r²SCAN gives RuZnCa2O6 (No. 12) a spin wave stiffness of 284 meV Å² and an exchange stiffness of 2.0 pJ/m.
r²SCAN predicts that FeNiSr2O6 (No. 225) has a spin wave stiffness of 647 meV Å² and an exchange stiffness of 11 pJ/m.
r²SCAN gives Cd4Ag3F12 (No. 204) a spin wave stiffness of 71 meV Å² and an exchange stiffness of 0.09 pJ/m.
r²SCAN gives RuHfSr2O6 (No. 225) a spin wave stiffness of 530 meV Å² and an exchange stiffness of 3.3 pJ/m.
r²SCAN predicts that FeB (Cmcm) has a spin wave stiffness of 407 meV Å² and an exchange stiffness of 19 pJ/m.
r²SCAN gives Pd3Ni2La (No. 191) a spin wave stiffness of 944 meV Å² and an exchange stiffness of 5.0 pJ/m.
r²SCAN predicts that RhCaO3 (No. 63) has a spin wave stiffness of 195 meV Å² and an exchange stiffness of 1.4 pJ/m.
r²SCAN gives hollandite-type Cr4RbO8 a spin wave stiffness of 213 meV Å² and an exchange stiffness of 5.4 pJ/m.
r²SCAN predicts that RuAg3O3F3 (No. 146) has a spin wave stiffness of 206 meV Å² and an exchange stiffness of 1.2 pJ/m.
r²SCAN gives RuCaO3 (No. 62) a spin wave stiffness of 389 meV Å² and an exchange stiffness of 5.5 pJ/m.
r²SCAN gives Sr3CrTa2O9 (P-3m1) a spin wave stiffness of 1190 meV Å² and an exchange stiffness of 5.0 pJ/m.
r²SCAN predicts that CrPtO4 (No. 109) has a spin wave stiffness of 309 meV Å² and an exchange stiffness of 4.1 pJ/m.
r²SCAN gives TcRbH2Cl8 (No. 2) a spin wave stiffness of 155 meV Å² and an exchange stiffness of 0.42 pJ/m.
r²SCAN gives Nb2Co3Ge (P63/mmc) a spin wave stiffness of 546 meV Å² and an exchange stiffness of 17 pJ/m.
r²SCAN gives RhCrV2 (No. 123) a spin wave stiffness of 4180 meV Å² and an exchange stiffness of 34 pJ/m.
r²SCAN predicts that Pb3La5Se (No. 193) has a spin wave stiffness of 787 meV Å² and an exchange stiffness of 1.0 pJ/m.
r²SCAN gives Fe2CoCeO6 (No. 34) a spin wave stiffness of 647 meV Å² and an exchange stiffness of 6.5 pJ/m.
r²SCAN predicts that Fe2CoTlCl8 (No. 2) has a spin wave stiffness of 96 meV Å² and an exchange stiffness of 0.75 pJ/m.
r²SCAN predicts that KNiTc2O8 (C2/m) has a spin wave stiffness of 362 meV Å² and an exchange stiffness of 0.76 pJ/m.
r²SCAN gives FeNbP2 (No. 62) a spin wave stiffness of 353 meV Å² and an exchange stiffness of 4.6 pJ/m.
r²SCAN gives Co2CrGa (P4/mmm) a spin wave stiffness of 152 meV Å² and an exchange stiffness of 4.5 pJ/m.
r²SCAN predicts that MnCoMg30O32 (No. 123) has a spin wave stiffness of 9.6 meV Å² and an exchange stiffness of 0.01 pJ/m.
r²SCAN gives Rh2LaBa3O9 (No. 164) a spin wave stiffness of 396 meV Å² and an exchange stiffness of 2.2 pJ/m.
r²SCAN predicts that Sn2Y4Sb (No. 122) has a spin wave stiffness of 2230 meV Å² and an exchange stiffness of 4.5 pJ/m.
r²SCAN gives Mn2LiRb3Cl9 (No. 164) a spin wave stiffness of 142 meV Å² and an exchange stiffness of 1.4 pJ/m.
r²SCAN gives GaCo2Ge (No. 123) a spin wave stiffness of 956 meV Å² and an exchange stiffness of 12 pJ/m.
r²SCAN gives Rh2CdNa2O6 (No. 12) a spin wave stiffness of 202 meV Å² and an exchange stiffness of 1.2 pJ/m.
r²SCAN gives ZnNi4Ca (No. 187) a spin wave stiffness of 400 meV Å² and an exchange stiffness of 2.3 pJ/m.
r²SCAN predicts that IrMgLaO6 (No. 149) has a spin wave stiffness of 100 meV Å² and an exchange stiffness of 0.66 pJ/m.
r²SCAN predicts that Hf2MnCu (P4/mmm) has a spin wave stiffness of 1290 meV Å² and an exchange stiffness of 15 pJ/m.
r²SCAN gives AlFeCoO4 (No. 76) a spin wave stiffness of 233 meV Å² and an exchange stiffness of 2.7 pJ/m.
r²SCAN gives IrNdBa2O6 (No. 225) a spin wave stiffness of 482 meV Å² and an exchange stiffness of 2.5 pJ/m.